Calculated properties

At the PET-OMat-S (machine-learned potential) level, the neutral La vacancy (V_{La}) (next to 3 P and 3 Te) in La₈P₃NTe₄ (space group R-3m, rhombohedral) (vs. pure elements, 32 atoms/cell) shows a formation energy of 3.56 eV.
At the DFT (LDA) level, a (001)-oriented surface of NiAu₂ (space group C2/m, monoclinic) (thickness t = 13.4 Å) shows a calculated band gap of 0.00 eV.
According to HSEsol, a (100)-oriented surface of ordered Mg₀.₅Cd₀.₅S (space group Pna2₁, orthorhombic) (thickness t = 3.5 Å) has an electron affinity of 2.98 eV.
According to optB86b-vdW, a (100)-oriented surface of Mn₂B (space group I4/mcm, tetragonal) (thickness t = 10.0 Å) (remark: doubtful) has a magnetic moment of 0.35 μB/atom.
At the PBEsol+DMFT level, Ti₂CoZn (space group P4/mmm, tetragonal) shows a largest lasting moment of a d shell in the paramagnet of 0.437 μB, a largest instantaneous moment of a d shell of 1.683 μB and a mass enhancement of the quasiparticles of 1.484.
According to hybrid DFT (HSE06), a (001)-oriented surface of AuIn (space group Cmcm, orthorhombic) (thickness t = 12.8 Å) (remark: doubtful: it includes the strain energy of another functional's geometry) has a surface energy of 0.78 J/m2.
At the DFT (r2SCAN) level, TiIr₂In (space group I4/mmm, tetragonal) shows a density of states within about 0.4 eV of the Fermi level of 0.285 states/eV per atom.
At the hybrid DFT (HSE06) level, BaInTaO₅ (space group C2/c, monoclinic) shows a lattice constant a of 7.298 Å, a lattice constant b of 9.778 Å and a lattice constant c of 7.736 Å.
At the rSCAN level, InAl₃P₂SbAs (space group Cm, monoclinic) (remark: doubtful: it includes the strain energy of another functional's geometry) shows a formation energy of -0.50 eV/atom.
According to r²SCAN+rVV10, a neutral native O interstitial (Oᵢ) in Ca₃MnNiO₆ (space group R-3c, rhombohedral) (vs. pure elements, 44 atoms/cell) (remark: not the ground state) has a formation energy of 1.30 eV.
At the DFT (r2SCAN) level, the (101) surface of BaNiSi (space group P4/nmm) (11.1 Å film) shows a surface energy of 0.71 J/m2.
According to DFT-PBEsol, Zr₄AgAu₃Zn₈ (space group Imm2, orthorhombic) has a formation energy of -0.36 eV/atom.
According to DFT (r2SCAN), ZrPtPd₂ (space group P4/mmm, tetragonal) (remark: doubtful: the average over energy may be far from the value at the Fermi level itself, and can even change the other way) has a density of states within about 0.4 eV of the Fermi level of 0.457 states/eV per atom.
According to DFT (r2SCAN), LaAu₂ (space group Imma, orthorhombic) has a volume of 24.2 Å³/atom.
At the GW (G0W0@HSE06) level, La₃CuGeS₇ (space group P6₃, hexagonal) shows a calculated widest gap near the Fermi level of 3.084 eV and a calculated gap between filled and empty levels of 3.084 eV. In the lab, it shows a band gap of 2.57 eV (hexagonal, approximate value).
According to DFT-PBEsol, InAlBP₃ (space group Pmn2₁, orthorhombic) has a calculated band gap of 0.33 eV.
According to AM05, neutral Sn on the Mg site (Sn_{Mg}) (next to 12 Mg) in Mg₁₄YSn (space group P-6m2, hexagonal) (vs. pure elements, 32 atoms/cell) (remark: doubtful: it includes the strain energy of another functional's geometry) has a formation energy of -0.35 eV.
At the r²SCAN+rVV10 level, Bi on the Si site (Bi_{Si}) in wurtzite-stannite Cu₂ZnSiSe₄ (substituted fraction x = 1/4) shows a net spin moment of the cell of 0.926 μB and a largest spin moment on one atom of 0.104 μB.
At the DFT (r2SCAN) level, Sb on the Co site (Sb_{Co}) in γ′-TaCo₃ (substituted fraction x = 1/24) shows a lattice constant a of 3.633 Å, a mean distance from the doped site to its 12 nearest neighbours of 2.649 Å and a change in volume per atom of 2.735 %.
According to DFT (r2SCAN), a (11-20)-oriented surface of CdHg₂Zn₂S₅ (space group R3m, rhombohedral) (thickness t = 6.0 Å) has a surface energy of 0.36 J/m2.
According to DFT (LDA), a neutral Zr interstitial in Zr2TiGeO8 (space group I-4) (24-atom cell) (remark: doubtful: a missing or small moment may come from starting with too little spin, or none) has a largest spin moment on one atom of 0.000 μB.
At the r²SCAN+rVV10 level, the neutral Ni vacancy (V_{Ni}) (site 1 of 2) in PtNi₆Sn (space group P-6m2, hexagonal) (vs. pure elements, 24 atoms/cell) (remark: doubtful: it includes the strain energy of another functional's geometry) shows a formation energy of 1.06 eV.
At the r²SCAN+D3(BJ) level, ZrSn₃Te₄S₄ (space group P2/m, monoclinic) shows a calculated band gap of 0.00 eV.
According to DFT-PBEsol, Li substituting for Al in TaCo2Al (space group Fm-3m) (1 in 8) has a substitution energy of 1.56 eV.
At the PET-OMat-S (machine-learned potential) level, Mo₅Ag₂ (space group I4/mmm, tetragonal) shows a formation energy of 0.27 eV/atom.
At the hybrid DFT (HSE06) level, a (100)-oriented surface of FeCoPt (space group I4mm, tetragonal) (thickness t = 4.0 Å) shows a calculated band gap of 0.00 eV.
At the DFT-PBEsol level, a neutral Mn vacancy in a sheet of Mn2GeI6 (36-atom cell) (remark: not the ground state) shows a net spin moment of the cell of 33 μB and a largest spin moment on one atom of 4.385 μB.
According to DFT (r2SCAN), a (010)-oriented surface of CuGe₂As₃ (space group Imm2, orthorhombic) (thickness t = 17.7 Å) has a surface energy of 0.75 J/m2.
At the r²SCAN+D4 level, a (100)-oriented surface of In₂AlPSb₂ (space group I-4m2, tetragonal) (thickness t = 4.4 Å) shows a surface energy of 0.55 J/m2.
According to DFT (LDA), P substituting for Ge in α-cristobalite GeO2 (space group P41212) (1 in 8) has a substitution energy of 0.32 eV.
According to DFT (r2SCAN), Au₃Ag₃Ga (space group P6₃/m, hexagonal) has a density of states within about 0.4 eV of the Fermi level of 0.268 states/eV per atom.
At the hybrid DFT (HSE06) level, SnS₂ (space group I4₁/amd, tetragonal) shows a calculated widest gap near the Fermi level of 2.093 eV and a calculated gap between filled and empty levels of 2.093 eV. Experiment gives SnS2 (P-3m1) a band gap of 2.2 eV (n-type).